Simulation summary

HSE06@PBE gives the (010) surface of CdHgZn2S4 [Cm] (5.9 Å film) a calculated band gap of 3.02 eV.
r2SCAN meta-GGA gives the (101) face of ordered Ba0.5Sr0.5Cl2 [#123] (4.1 Å film) a calculated band gap of 5.75 eV.
DFT-LDA predicts that a (101) surface slab of cobalt distannide (about 8 Å thick) has a calculated band gap of 0.00 eV.
HSEsol predicts that spinel ZnIn2O4 [Fd-3m] has a calculated band gap of 2.84 eV.
DFT (PBE) gives a sheet of RhAsI [P3m1] (2 layers) a calculated band gap of 0.00 eV.
DFT (PBE) predicts that the (100) face of VScGe2 [#31] (3.7 Å film) has a calculated band gap of 0.00 eV.
PBE0@PBE predicts that Sn2ZnMgO6 [#146] has a calculated band gap of 4.51 eV.
HSE06@PBE predicts that Mo3S4Se2 [Cm] has a calculated band gap of 1.19 eV.
DFT (PBEsol) predicts that the (11-20) face of TiClF [#194] (4.0 Å film) has a calculated band gap of 0.00 eV.
r2SCAN meta-GGA gives the (10-10) face of wurtzite magnesium telluride (8.0 Å film) a calculated band gap of 3.04 eV. In the lab, bulk MgTe (β, wurtzite, P63mc) shows a band gap of 3.49 eV (direct).
HSE06 hybrid DFT gives the (10-10) surface of Sc2InN3 [P-3m1] (14.0 Å film) a calculated band gap of 0.83 eV.
LDA+SOC predicts that the (001) surface of rock-salt SnTe [Fm-3m] (12.5 Å film) has a calculated band gap of 0.20 eV. Experimentally, bulk SnTe (Fm-3m) has a band gap of 0.18 eV.
DFT (PBE) predicts that the (100) face of SnCuNi2 [#40] (6.4 Å film) has a calculated band gap of 0.00 eV.
DFT-LDA predicts that BaSrNb2O6 [P4/mmm] has a calculated band gap of 0.00 eV.
HSE06@PBE gives wurtzite AlN [P63mc] a calculated band gap of 5.39 eV. Measurements on it find a band gap of 6.1 eV (wurtzite, 0 K).
HSE06@PBE gives the (010) face of tantalum(V) oxide [#59] (19.7 Å film) a calculated band gap of 2.86 eV. In experiments on bulk Ta2O5 (phase not stated), the band gap is 3.85 eV (crystalline).